Simulation summary

We ran r2SCAN+rVV10 on a Tl2Cu2SnTe4(123) slab [Ibam, #72] and found that its surface energy per unit area is 0.36 J m-2.
We ran r²SCAN on a Ti4Ir3(021) slab [P-1, #2] and found that its surface energy per unit area is 1.97 J m-2.
We ran r²SCAN on the (0001) surface of HgWN2 [P63/mmc] and found that its surface energy per unit area is 0.87 J m-2.
When a Li2SnSe3(110) slab [Cc, #9] is calculated with r²SCAN, the surface energy per unit area is 0.32 J m-2.
We ran r2SCAN+rVV10 on a Bi3Sb(10-14) slab [R3m, #160] and found that its surface energy per unit area is 0.43 J m-2.
When a Fe13Si2(-211) slab [P-1, #2] is calculated with r²SCAN, the surface energy per unit area is 2.35 J m-2.
When a LaIrCu(210) slab [Pnma, #62] is calculated with r²SCAN, the surface energy per unit area is 1.00 J m-2.
When the (201) face of YBe2B4O8(BO3) [Pna21, #33] is calculated with r²SCAN, the surface energy per unit area is 1.13 J m-2.
When a HoNiCu4(010) slab [Cmmm, #65] (no spin) is calculated with r²SCAN, the surface energy per unit area is 1.71 J m-2.
We ran r²SCAN on a yavapaiite-type BaGe(PO4)2(11-2) slab and found that its surface energy per unit area is 0.69 J m-2.
We ran r²SCAN on the (101) surface of Fe5Si2B [I4/mcm] and found that its surface energy per unit area is 1.93 J m-2.
We ran r²SCAN on the (203) surface of Sc4Ni3Al16 [P4/mmm] (no spin) and found that its surface energy per unit area is 1.46 J m-2.
When an YCo3Ga2(20-21) slab [P6/mmm, #191] is calculated with r²SCAN, the surface energy per unit area is 1.67 J m-2.
We ran r²SCAN on a Sc7Ir2Te2(051) slab [Imm2, #44] and found that its surface energy per unit area is 0.98 J m-2.
When an ordered Ga0.2Al0.8Sb(010) slab [Imm2, #44] (another cut) is calculated with r2SCAN+rVV10, the surface energy per unit area is 0.76 J m-2.
When the (10-10) surface of Gd3CdAlS7 [P63] is calculated with r²SCAN, the surface energy per unit area is 0.63 J m-2.
When the (121) surface of Ca3Al2Sb4 [Pnnm] is calculated with r²SCAN, the surface energy per unit area is 0.57 J m-2.
When the (100) surface of orthorhombic YMnO3 [Pnma] is calculated with r²SCAN, the surface energy per unit area is 1.14 J m-2.
We ran r²SCAN on the (111) surface of CrB-type ScSi [Cmcm] and found that its surface energy per unit area is 1.29 J m-2.
When an In8BiAs7(110) slab [F-43m, #216] is calculated with r²SCAN, the surface energy per unit area is 0.50 J m-2.
We ran r2SCAN+rVV10 on a La2UTc2(101) slab [C2/c, #15] and found that its surface energy per unit area is 1.18 J m-2.
We ran r2SCAN+rVV10 on a CsLiZnO2(001) slab [I-4m2, #119] and found that its surface energy per unit area is 0.47 J m-2.
We ran r2SCAN+rVV10 on a Cd3BeTe4(310) slab [P-43m, #215] (remark: perhaps lowered by a distortion) and found that its surface energy per unit area is 0.50 J m-2.
When a U2Co3Si(11-22) slab [P63/mmc, #194] is calculated with r²SCAN, the surface energy per unit area is 2.14 J m-2.